Calculated properties

When [Cu(iPr-amd)]2/N<sub>2</sub>H<sub>4</sub> thermal ALD of Cu on Cu(111) (doses: 10 Pa for 2 s then 100 Pa for 10 s, with 5 s purges, iPr-amd: N,N'-diisopropylacetamidinate) is calculated with a mean-field microkinetic model on r2SCAN+rVV10//rev-vdW-DF2 (worse than guessing on published processes) (remark: this model missed its lab check; the precursor already loosens a ligand as it lands; the model has no sink for the precursor's carbon, so any that stays limits growth; unlimited, CVD-like growth from an endless supply of gas, with solid C favoured), the net Cu growth per cycle (300 °C) is 110000 atoms/nm² and the net Cu growth per cycle (400 °C) is 200000 atoms/nm².